Calculated properties

GGA-PBEsol gives monoclinic BrClH2O2PbSr in #8 a lowest zone-center optical phonon frequency (negative if imaginary) of 50.47 cm⁻¹, a one-third of the trace of the high-frequency dielectric tensor of 3.937 and a long-wavelength index of refraction (isotropic average) of 1.984.
CHGNet 0.3.0 (machine-learned potential) predicts that monoclinic CaMnO8S2 in #12 has a lowest zone-center optical phonon frequency (negative if imaginary) of -38.27 cm⁻¹.
GGA-PBEsol predicts that tetragonal Ga2InSb3 in #119 has a lowest zone-center optical phonon frequency (negative if imaginary) of 41.15 cm⁻¹, a lattice thermal conductivity at 300 K, averaged over x, y and z of 11.63 W/(m K), a lattice thermal conductivity κ⊥ (normal to c) at 300 K of 12.54 W/(m K), a κL along the c axis at 300 K of 9.811 W/(m K) and an average lattice thermal conductivity of the isotopically pure crystal at 300 K of 11.75 W/(m K).
r2SCAN meta-GGA gives rhombohedral CdMgS5Zn3 in #160 (ε_[1-100] = +1%, uniaxial) a lowest zone-center optical phonon frequency (negative if imaginary) of 35.89 cm⁻¹.